tetragonal Mg3Sc12Zr (P4/mmm), cadmium-for-scandium substitution (Cd(Sc)) (site 2 of 5), 1 in 24 / r2SCAN+SOC / density of states within about 0.4 eV of the Fermi energy: 1.476 states/eV per atom
tetragonal Mn2FeAl3 (P4/mmm) / SevenNet-0 (machine-learned potential) / average volume per atom: 12.3 Å³ per atom
orthorhombic Mo3CrC4 (Imm2), (100) surface, 4.3 Å film / DFT-r2SCAN / density of states within about 0.2 eV of the Fermi energy: 0.627 states/eV per atom
orthorhombic BaCaSn (Pnma), (001) surface, 14.3 Å film / DFT-HSE06 / calculated minimum direct band gap: 0.688 eV
orthorhombic Pt2NiCu5 (Pbam), neutral platinum-on-nickel antisite defect (Pt(Ni)), 32-atom cell / SOGGA / density of states within about 0.4 eV of the Fermi energy: 0.764 states/eV per atom
orthorhombic CaThBr6 (Pmma) / rVV10 / average volume per atom: 29.5 Å³ per atom
hexagonal Pd2InSb (P-6m2) / DFT-r2SCAN / a-axis length: 4.104 Å / unit cell dimension c: 5.545 Å
trigonal LiGeBiTe3 (P3m1), (11-20) surface, 4.3 Å film / DFT-PBEsol / electron affinity (EA): 3.55 eV
monoclinic Sc2V2As3PO16 (Cm) / DFT-PBEsol / magnetization M: 0.17 Bohr magnetons per atom
B2 VRu, molybdenum-for-ruthenium substitution (Mo(Ru)), 1 in 16 / DFT-PBEsol / density of states within about 0.4 eV of the Fermi energy: 1.379 states/eV per atom
rhombohedral HfSn3S7Se (R3m), gallium-for-tin substitution (Ga(Sn)), 1 in 12 / SevenNet-0+D3(BJ) (machine-learned potential) / ΔE_sub: 0.05 eV
trigonal Ga6PAs5 (P31m), neutral vacant arsenic site (Va(As)) (site 1 of 2), 36-atom cell / DFT (LDA) (remark: doubtful) / total spin magnetic moment of the cell: 0.000 μ_B / highest spin moment of any atom: 0.000 μ_B
Tl4C2Se5S (P1) / revPBE0 / calculated Eg: 2.80 eV
monoclinic Pb4TeSO10 (Cm) / DFT-r2SCAN / conduction-band effective mass: 0.57 m_0
SrCuMnTe3 (P21/m) / DFT-HSE06 / density of states within about 0.4 eV of the Fermi energy: 0.402 states/eV per atom / spin polarization around the Fermi energy: 70.95 % / highest spin moment of any atom: 4.493 μ_B
CmCd3O4 (Pm-3m) / DFT-r2SCAN / magnetization M: 0.88 Bohr magnetons per atom
ScGaN2 (C2/m), (010) surface, 7.7 Å film / r2SCAN+rVV10 (remark: doubtful: the cell's symmetry or starting geometry may have kept it from a lower structure) / electron affinity (EA): 3.63 eV
trigonal CsC (P31m), neutral carbon self-interstitial (C(i)), 36-atom cell / r2SCAN-L / calculated width of the largest electronic gap close to EF: 1.622 eV / calculated ε(lowest unoccupied) − ε(highest occupied): 1.622 eV
V4Ni2P3, (010) slab, about 10 Å thick ({10-10} on the underlying hexagonal axes) / DFT-PBEsol / a-axis length: 3.342 Å / unit cell dimension b: 5.989 Å / mean nearest-neighbour (NN) spacing: 2.287 Å / vertical distance between the top and bottom atoms: 8.997 Å
rhombohedral CoAuSn6 (R-3), (10-10) surface, 9.1 Å film / DFT-PBEsol (remark: doubtful: the cells may differ in a second way, such as a distortion that only some of them made, so their differences needn't come from the stated change) / work function Φ: 4.09 eV
orthorhombic Pt5In3 (Pbam) / PET-OMat-S (machine-learned potential) / average volume per atom: 17.4 Å³ per atom
MgHgS2 (Pmc21), (110) surface, 10.6 Å film / HSEsol / calculated Eg: 2.54 eV
monoclinic Ni4Au2Sn7 (C2/m) / MACE-MPA-0 (machine-learned potential) / average volume per atom: 20.0 Å³ per atom
Hf2TiTaN (P4/mmm), neutral Ta-on-Ti antisite, 30-atom cell, from the pure elements / vdW-DF (remark: doubtful: it includes the strain energy of another functional's geometry) / defect formation enthalpy ΔHf: 0.64 eV